First-principles data

r2SCAN gives monoclinic Rb2Li2Zn2TeS3 (space group C2, no. 5) a mixing energy relative to RbLiZnTe2 and RbLiZnS2 in the I-4m2 structure of 25.41 meV atom⁻¹.